First-principles data

Al1 As1 P1 Tl1 in No. 160 by r²SCAN → electron effective mass 0.05 m₀
MgYNS in P4/mmm by GGA-PBEsol → elastic modulus C13 41.02 GPa, elastic modulus C33 189.7 GPa, elastic modulus C44 61.29 GPa, Voigt-Reuss-Hill Poisson ratio ν_VRH 0.213, polycrystalline P-wave velocity 7.330 km/s, isotropic aggregate VS 4.428 km/s